Calculated properties

r²SCAN gives YOF (P2_1/c, No. 14) a bulk modulus K of 129 GPa.
HSE06 predicts that LiBr·H2O (Cmcm) has a calculated bandgap energy of 5.73 eV.